Simulation summary

compound & system & theory & remark & Si 2p3/2 core ionization energy (relative to the vacuum level of the surface with no adsorbate, calibrated using one experimental peak) [eV] & Si 2p3/2 chemical shift referenced to the substrate's own Si 2p3/2 line [eV] & initial-state contribution to the Si 2p3/2 core-level shift relative to the substrate peak [eV] & Si 2p3/2 XPS shift due to final-state effects, measured from the substrate's own peak [eV] \\
\hline
Si(111) slab with every first-layer Si terminated by a single CH3 & surface Si atom (bonded to 3 Si, and to F of the adsorbate; 2.0 Å below the adsorbate-free surface's top heavy atom) beside reacted XeF2 (split into Xe (with no bond to the surface), CH3F (with CH3 from the slab, with no bond to the surface) and F (on Si)), 0.87 nm⁻² coverage & r2SCAN ΔSCF on r2SCAN+rVV10 geometries & its lab check passed, but had no case like this; other products may be lower & 104.22 & 1.18 & 0.81 & 0.37 \\
amorphous Si3N4 with 4.3 NH2 and 4.3 NH per nm² & surface Si atom (bonded to 3 N, and to O of the adsorbate; 1.8 Å below the adsorbate-free surface's top heavy atom) beside reacted 2,2,6,6-tetramethyl-3,5-heptanedione (enol) (inserted into a surface Si-N bond), coverage 0.43 per nm² & r2SCAN ΔSCF on r2SCAN+rVV10 geometries & its lab check passed, but had no case like this; one small patch, and a learned potential made the glass; the surface is metastable, as it has a lower form; other products may be lower & 105.59 & 0.36 & 0.29 & 0.07 \\